gallium aluminum sulfide Ga7AlS8 in P3m1, under biaxial strain of -1% in the (0001) plane | rVV10 | atomic volume: 22.0 Å3/atom